{"formula": "Cd3MgS2Se2(010) surface", "sg": "Cm", "case": "8.4 Å thick", "xc": "PBE", "calculated smallest direct gap [eV]": 1.921}